Simulation summary

Within r2SCAN, Ag2GeS3 [Cmc21] is found to have an electronic permittivity by r2SCAN of 7.19.